Calculated properties

r²SCAN+rVV10 run on HgTaS2 (Pbcm, No. 57) finished: mean atomic volume = 21.5 Å³/atom
r²SCAN+rVV10 run on PtSnS (R3, No. 146) finished: CBM effective mass = 0.86 m_e
r²SCAN, of the electrons alone, at long wavelengths run on LaTiTaO6 (P2_12_12_1, No. 19) finished: refractive index = 2.272, double refraction = 0.134
DFT-r2SCAN run on CsLuF4 (Cmcm, No. 63) (remark: without LO-TO splitting) finished: highest Γ-point phonon frequency = 536 1/cm
DFT-r2SCAN run on HoZnSbO (P4/nmm) finished: ΔH_f = -1.88 eV per atom
DFT-r2SCAN run on SmO(OH) (P21) (remark: without LO-TO splitting) finished: highest Γ-point phonon frequency = 3800 1/cm
DFT-r2SCAN run on MgAu2Sn2 (P-4m2, No. 115) finished: magnetization M = 0.00 μB/atom
phonons alone in PBEsol, at 300 K run on Na2LiPd3 (R-3m) finished: electron mean free path at 300 K = 33.6 nm